At the rev-vdW-DF2 level, the band of the Si-O stretch of O bonded to Mo and Si (mixed with the symmetric Mo-O stretch of O bonded to Mo and Si; the higher in wavenumber of 2 such; one mode per cell) at the reacting site before the step O-H* + (O)2MoCl3* → (O)3MoCl2* + HCl (earlier: MoCl5 binds at O-H and loses Cl as HCl, then the grafted group loses Cl as HCl to another O-H) on SiO₂ (amorphous, surface OH: 4.1 nm⁻²) (lateral cell size 1.5 nm²) (remark: such values missed their lab check in r2SCAN+rVV10; one small patch, and a learned potential made the glass) shows a vibrational frequency in the harmonic approximation of 929 1/cm.
According to PBEsol, the band of the bend of OH bonded to Al and Hf (mixed with the Al-C stretch of CH2 bonded to Al and C; the lower in wavenumber of 2 such; one mode per cell) at the reacting site after the step O-H* + AlEt3 → O-AlEt2* + C2H6 on hydroxylated m-HfO₂(1̄11) with 2.3 terminal and 2.3 bridging OH groups per nm² (lateral cell size 1.3 nm²) (remark: such values missed their lab check in r2SCAN+rVV10; the product may have lower forms) has a vibrational frequency in the harmonic approximation of 569 1/cm.
At the PBEsol level, the band of the C-H stretch of CH3 bonded to C (the higher in wavenumber of 2 such; one mode per cell) at the reacting site after the step AlMe2(OiPr) → AlMe(OiPr)* + Me* on bare Ru(0001) surface (lateral cell size 1.0 nm²) (remark: such values missed their lab check in r2SCAN+rVV10; the product may have lower forms) shows a vibrational frequency in the harmonic approximation of 2977 1/cm.
According to rev-vdW-DF2, the band of the Al-O stretch of OH bonded to two Al and Hf (mixed with the motion of the slab's own bonds; antisymmetric Al-O stretch of OH bonded to two Al; the lower in wavenumber of 2 such; one mode per cell) at the reacting site before the step O-H* + (O)2HfCl2* → (O)3HfCl* + HCl (earlier: HfCl4 binds at O-H and loses Cl as HCl, then the grafted group loses Cl as HCl to another O-H) on hydroxylated α-Al₂O₃(0001) slab bearing 15.3 bridging OH per square nanometer of surface (lateral cell size 1.4 nm²) (remark: such values missed their lab check in r2SCAN+rVV10; less sure, as it couples to atoms that were held) has a vibrational frequency in the harmonic approximation of 588 1/cm.
According to PBEsol, the band of the Si-H stretch of SiH bonded to Ge and two Si (one mode per cell) beside the reacting site before the step SiH2Cl2(g) → SiH2Cl* + Cl* (at two bonded surface atoms (bare Ge and bare Ge)) on Si(110) with adsorbed H covering the rest of the surface (lateral cell size 1.3 nm²) has a vibrational frequency in the harmonic approximation of 2061 1/cm.
According to rev-vdW-DF2, the band of the W-O stretch of O bonded to Mo and W (mixed with the Mo-O stretch of O bonded to Mo and W; Mo-Cl stretch of Cl bonded to Mo; one mode per cell) at the reacting site after the step MoO2Cl2 → MoO2Cl* + Cl* on m-WO₃(001) surface without adsorbates (lateral cell size 1.1 nm²) (remark: such values missed their lab check in r2SCAN+rVV10; the product may have lower forms; less sure, as it couples to atoms that were held) has a vibrational frequency in the harmonic approximation of 435 1/cm.
At the RPBE level, fluorine in an interstitial position paired with oxygen in an interstitial position in Ge (at the measured lattice, charge -1, Cs symmetry, local vibrational mode: the highest of 2, an asymmetric Ge-O-Ge stretch) (remark: the cell may be too small) shows a harmonic vibrational frequency (64-site supercell, single k-point) of 758 1/cm.
At the rev-vdW-DF2 level, the band of the bend of OH bonded to Hf and two La (the 4th highest in wavenumber of 4 such; one mode per cell) at the reacting site before the step O-HfCl3* + H2O → O-HfCl2(OH)* + HCl (earlier: HfCl4 binds at O-H and loses Cl as HCl) on hydroxylated hexagonal La2O3(0001), with 10.0 OH per nm² (1.2 nm² cell) (remark: such values missed their lab check in r2SCAN+rVV10; one of several forms of this termination; less sure, as it couples to atoms that were held) shows a vibrational frequency in the harmonic approximation of 558 1/cm.
At the r²SCAN+rVV10 level, the band of the bend of NH bonded to two Si (mixed with the antisymmetric Si-N stretch of NH bonded to two Si; the 2nd highest in wavenumber of 3 such; one mode per cell) at the reacting site after the step N-H* + HfI4 → N-HfI3* + HI on β-Si₃N₄(0001) (NH₂: 6.0 nm⁻², NH: 6.0 nm⁻²) (lateral cell size 1.5 nm²) (remark: such values missed their lab check in r2SCAN+rVV10; the product may have lower forms) shows a vibrational frequency in the harmonic approximation of 1166 1/cm and a harmonic freq. (deuterated, H → D) of 1050 1/cm.
At the r²SCAN+rVV10 level, the band of the C-H stretch of CH bonded to two C and Mo (the higher in wavenumber of 2 such; 2 modes per cell) at the reacting site after the step aniline → NHPh* + H* (aniline dissociates at a bond to H) on bare Mo(110) surface (lateral cell size 1.1 nm²) (remark: such values missed their lab check in r2SCAN+rVV10; the product may have lower forms) shows a mean harmonic wavenumber weighted by IR intensity of 3152 1/cm, an anharmonic wavenumber estimated from a Morse potential of 3021 1/cm and a harmonic freq. (deuterated, H → D) of 2327 1/cm.
At the RPBE at r²SCAN's lattice level, an oxygen substitutional on arsenic paired with a gallium-site vacancy in GaAs (charge 0, C3v symmetry, local vibrational mode: the only one, 2-fold degenerate) (remark: another spin is lower in r2SCAN) shows a harmonic vibrational frequency (64-site supercell, single k-point) of 401 1/cm.
At the r²SCAN level, an arsenic substitutional on silicon paired with nitrogen in an interstitial position in 4H-SiC (4H polytype, charge 0, C1 symmetry, local vibrational mode: the 2nd highest of 2) (remark: may lie within the host's longitudinal optical band) shows a vibrational frequency in the harmonic approximation of 980 1/cm and a harmonic wavenumber after ¹⁴N → ¹⁵N isotopic substitution at the defect N atom of 972 1/cm.
According to PBEsol, the band of the antisymmetric Hf-N stretch of N bonded to two C and Hf (mixed with the rock of CH3 bonded to N; symmetric N-C stretch of CH3 bonded to N; 2 modes per cell) at the reacting site after the step Si-H* + Hf(NMe2)4 → Si-Hf(NMe2)3* + HNMe2 on Si0.5Ge0.5(100)-(2×1), with one H on each dimer atom (1.2 nm² cell) (remark: one random arrangement of the alloy; the product may have lower forms) has a mean harmonic wavenumber weighted by IR intensity of 529 1/cm.
At the rev-vdW-DF2 level, the band of the rock of CH3 bonded to Si (the highest in wavenumber of 3 such; 3 modes per cell) at the reacting site after the step SiMe3(NMe2) → SiMe3* + NMe2* on bare Cu(111) (0.9 nm² cell) (remark: such values missed their lab check in r2SCAN+rVV10; the product may have lower forms) shows a mean harmonic wavenumber weighted by IR intensity of 813 1/cm.
According to r²SCAN+rVV10, the band of the Hf-Cl stretch of Cl bonded to Hf (one mode per cell) at the reacting site before the step O-H* + O-HfCl3* → (O)2HfCl2* + HCl (earlier: HfCl4 binds at O-H and loses Cl as HCl) on hydroxylated (1̄11) surface of monoclinic ZrO₂ with 4.5 bridging OH groups per nm² (lateral cell size 1.3 nm²) (remark: such values missed their lab check in r2SCAN+rVV10; less sure, as it couples to atoms that were held) has a vibrational frequency in the harmonic approximation of 343 1/cm and a harmonic freq. (deuterated, H → D) of 341 1/cm.